DFT results

* Sr3SbBr3 in Pm-3m, (100) surface: r2SCAN meta-GGA γ_surf 0.29 J/m^2
* AlTaN2 (10-10) in #194: r2SCAN meta-GGA γ_surf 2.41 J/m^2
* RbSr4GdAg6(AsO4)6 in #2: HSE06 hybrid DFT calculated E_gap 3.18 eV
* lutetium orthotantalate (LuTaO4) in #13: HSE06 hybrid DFT calculated E_gap 6.04 eV
* Fe6Au2Si in #139: r2SCAN meta-GGA bulk modulus K 170 GPa
* Li14UZr6N14 in P-3: r2SCAN meta-GGA formation energy from the elements -1.28 eV per atom
* BaRu4P3 in #123: r2SCAN meta-GGA volume per atom 17.6 A^3/atom
* WReCo2B2 in #31, neutral missing Co atom, Co-rich chemical potentials: r2SCAN meta-GGA formation energy E_f 1.47 eV
* Sc33GeN31 in P4mm: r2SCAN meta-GGA formation energy from the elements -2.07 eV per atom
* Lu5ScAl6O18 in #26: r2SCAN meta-GGA net magnetization 0.00 Bohr magnetons per atom
* Zr3O5Cl2 (001) in #12: r2SCAN meta-GGA γ_surf 0.02 J/m^2
* Mg2CdZn2S5 in #6, carriers: holes: HSE06 with spin-orbit coupling where it matters, averaged at 300 K, over all directions ⟨mh*⟩ (HSE06) 0.70 m_0
* Sc2Ti2Cu2C3 in P-3m1: r2SCAN meta-GGA modulus of rigidity (G) 74 GPa, modulus of elasticity in tension 188 GPa
* CdZrO3 in R-3: HSE06 hybrid DFT volume per atom 13.3 A^3/atom
* Hf3Ni3As4 in I-43d: HSE06 hybrid DFT calculated minimum vertical gap between the valence and conduction bands 1.39 eV
* PdCd7P16 in #1: r²SCANh net magnetization 0.00 Bohr magnetons per atom
* Cs2SiF6 in Fm-3m: r2SCAN meta-GGA modulus of rigidity (G) 7 GPa, modulus of elasticity in tension 19 GPa
* Mg2Ta2Mo3Si2N10 in #12: r2SCAN meta-GGA calculated density 7.64 g/cc, signed distance to the hull of all other phases (positive above) 99 meV per atom, cohesive energy 5.96 eV per atom, Fermi-level density of states 0.13 per eV per atom
* CsZn4As3 in P4/mmm: r2SCAN meta-GGA high-frequency dielectric constant ε∞ (r2SCAN) 9.83
* Mg3BeS4 in #31: a fit to the RPA's screening (on r²SCAN's bands) inverse range of the dielectric screening 1.22 Å⁻¹
* In3TaSe4 in #217: r²SCAN+rVV10 net magnetization 0.00 Bohr magnetons per atom
* GdAg4Cu4In3Ga4TeSe15 in P1: r²SCAN+rVV10 (remark: the magnetic order is undecided) net magnetization 0.22 Bohr magnetons per atom
* AcNbO4 in #62: r²SCAN+rVV10 net magnetization 0.00 Bohr magnetons per atom
* Zn5Ni24VO30 (20-1) in #12: r²SCAN+U (remark: may be polar) γ_surf 1.50 J/m^2